Simulation summary

Compound  Symmetry  Case  Method  Remark  Surface energy [J/m2]  measured
4H-ZnS  -  (11-20) surface plane, 9.5 Å film  GGA-PBEsol  -  0.5  -
η-AuSn4  Ccce  (001) surface, 10.0 Å film  rev-vdW-DF2  doubtful: it includes the strain energy of another functional's geometry  0.6  -
Al4GeO8  C2/m  (001) surface plane, 22.7 Å film  DFT-LDA  doubtful: it includes the strain energy of another functional's geometry  1.9  -
Ni2GeSi  P2_1  (100) surface plane, 9.1 Å film  GGA-PBE  doubtful: it includes the strain energy of another functional's geometry  0.3  -
PdCoO2 delafossite  -  (11-20) surface plane, 4.3 Å film  GGA-PBE  -  1.4  -
AlBNAs  Cm  (010) surface, 3.9 Å film  GGA-PBEsol  -  1.6  -
ScAlN2  P4/mmm  (110) surface plane, 12.8 Å film  GGA-PBE  doubtful: it includes the strain energy of another functional's geometry  0.9  -
wurtzite CuI  P63mc  (10-10) surface, 7.4 Å film  PET-MAD-S 1.6+D3(BJ) (machine-learned potential)  -  0.3  -
SrPd2P2  I4/mmm  (100) surface plane, 6.3 Å film  PET-MAD-S 1.6 (machine-learned potential)  -  0.9  -
ScCu3In2O6  C2/m  (010) surface, 9.8 Å film  r2SCAN+rVV10  -  1.2  -
CuZr2  C2/m  (110) surface, 12.0 Å film  EAM (force field)  -  1.4  -
CeCo2Si2  I4/mmm  (100) surface plane, 7.8 Å film  GGA-PBEsol  -  2.0  -
ScInO3  C2/m  (100) surface plane, 17.3 Å film  GGA-PBE  -  1.0  -
Ti4C3N  R-3m  (11-20) surface plane, 4.5 Å film  BLYP  doubtful: it includes the strain energy of another functional's geometry  3.1  -
hexagonal Na3P  P6_3/mmc  (0001) surface plane, 8.8 Å film  GGA-PBE  -  0.3  -
PbF2  P4_12_12  (001) surface plane, 12.1 Å film  r2SCAN+D3(BJ)  doubtful: it includes the strain energy of another functional's geometry  0.5  -
rock-salt ZrN  -  (001) surface plane, 11.5 Å film  GGA-PBEsol  doubtful: it includes the strain energy of another functional's geometry  1.6  -
rock-salt YSb  Fm-3m  (110) surface, 6.5 Å film  optB88-vdW  -  1.3  -
NiCuAl  P3m1  (11-20) surface, 6.7 Å film  GGA-PBEsol  doubtful: it includes the strain energy of another functional's geometry  1.7  -
TiTaSi4  F222  (110) surface plane, 6.3 Å film  GGA-PBE  -  2.4  -
ilmenite-type LiTaO3  -  (0001) surface plane, 4.8 Å film  GGA-PBE  -  0.2  -
orthorhombic tridymite (SiO2)  C222_1  (110) surface plane, 4.4 Å film  MACE-MPA-0 (machine-learned potential)  -  0.6  SiO2 (phase not stated): mean surface energy 0.307 J/m² (silica)
Hg2SeTe  P3m1  (11-20) surface plane, 9.1 Å film  DFT-LDA  doubtful: it includes the strain energy of another functional's geometry  0.2  -
CoCu  P-6m2  (11-20) surface plane, 7.4 Å film  DFT-LDA  -  2.9  -
α-PbO2-type SnO2  -  (001) surface plane, 10.5 Å film  rSCAN  doubtful: it includes the strain energy of another functional's geometry  1.8  -
GaAlPSb  P3m1  (11-20) surface plane, 4.1 Å film  PET-OMAD-S (machine-learned potential)  -  0.5  -
MgGeO3  C2/m  (100) surface plane, 5.3 Å film  MACE-MPA-0+D3(BJ) (machine-learned potential)  -  1.1  -
Ta2NbWMo2  Cmm2  (010) surface plane, 9.2 Å film  r2SCAN+D3(BJ)  doubtful: it includes the strain energy of another functional's geometry  3.2  -
CdSe  Fm-3m  (110) surface, 16.0 Å film  PET-OMAD-S (machine-learned potential)  -  0.6  -
TiNbSi4  F222  (110) surface plane, 8.3 Å film  GGA-PBE  doubtful: it includes the strain energy of another functional's geometry  2.4  -
NiCoPtAl3  P4mm  (110) surface, 4.1 Å film  PET-OMat-S (machine-learned potential)  -  1.7  -
InAlP2  P-4m2  (100) surface plane, 18.0 Å film  optB86b-vdW  doubtful: it includes the strain energy of another functional's geometry  0.9  -